Simulation summary

At the TDDFT on the F centre (PBE0, in an embedded cluster) level, MgRb4Cl6 (R-3c, no. 167) shows a mean F-center absorption energy (TDDFT) of 2.57 eV, a photon energy hν of the lowest F-centre band component (TDDFT) of 2.288 eV and a splitting of the F-center band components at the TD-DFT level of 0.59 eV.
According to TDDFT on the F centre (PBE0, in an embedded cluster), Al6Ca4O12Se (I-43m, no. 217) has a mean F-center absorption energy (TDDFT) of 2.63 eV, a photon energy hν of the lowest F-centre band component (TDDFT) of 2.628 eV and a splitting of the F-center band components at the TD-DFT level of 0.00 eV.
At the TDDFT on the F centre (PBE0, in an embedded cluster) level, LiKSe (P4/nmm, no. 129) shows a mean F-center absorption energy (TDDFT) of 2.50 eV, a photon energy hν of the lowest F-centre band component (TDDFT) of 2.33 eV and a splitting of the F-center band components at the TD-DFT level of 0.25 eV.
At the TDDFT on the F centre (PBE0, in an embedded cluster) level, zinc-blende BeS (F-43m) shows a mean F-center absorption energy (TDDFT) of 3.05 eV, a photon energy hν of the lowest F-centre band component (TDDFT) of 3.05 eV and a splitting of the F-center band components at the TD-DFT level of 0.00 eV.
According to TDDFT on the F centre (PBE0, in an embedded cluster), MgO (Fm-3m, no. 225) has a mean F-center absorption energy (TDDFT) of 5.39 eV, a photon energy hν of the lowest F-centre band component (TDDFT) of 5.39 eV and a splitting of the F-center band components at the TD-DFT level of 0.00 eV.
According to TDDFT on the F centre (PBE0, in an embedded cluster), MgKCl3 (Pnma, no. 62) has a mean F-center absorption energy (TDDFT) of 3.46 eV, a photon energy hν of the lowest F-centre band component (TDDFT) of 2.842 eV and a splitting of the F-center band components at the TD-DFT level of 0.97 eV.
At the TDDFT on the F centre (PBE0, in an embedded cluster) level, Cs6SeI4 (R-3c, no. 167) shows a mean F-center absorption energy (TDDFT) of 1.51 eV, a photon energy hν of the lowest F-centre band component (TDDFT) of 1.321 eV and a splitting of the F-center band components at the TD-DFT level of 0.44 eV.
At the TDDFT on the F centre (PBE0, in an embedded cluster) level, K2NiF4-type MgRb2F4 (I4/mmm, no. 139) shows a mean F-center absorption energy (TDDFT) of 3.39 eV, a photon energy hν of the lowest F-centre band component (TDDFT) of 3.34 eV and a splitting of the F-center band components at the TD-DFT level of 0.14 eV.
At the TDDFT on the F centre (PBE0, in an embedded cluster) level, Mg3SrO4 (Pm-3m, no. 221) shows a mean F-center absorption energy (TDDFT) of 3.90 eV, a photon energy hν of the lowest F-centre band component (TDDFT) of 3.90 eV and a splitting of the F-center band components at the TD-DFT level of 0.00 eV.
According to TDDFT on the F centre (PBE0, in an embedded cluster), Rb4OI2 (I4/mmm) has a mean F-center absorption energy (TDDFT) of 1.84 eV, a photon energy hν of the lowest F-centre band component (TDDFT) of 1.78 eV and a splitting of the F-center band components at the TD-DFT level of 0.18 eV.
At the TDDFT on the F centre (PBE0, in an embedded cluster) level, Sr2SeS (R-3m, no. 166) shows a mean F-center absorption energy (TDDFT) of 2.42 eV, a photon energy hν of the lowest F-centre band component (TDDFT) of 2.301 eV and a splitting of the F-center band components at the TD-DFT level of 0.18 eV.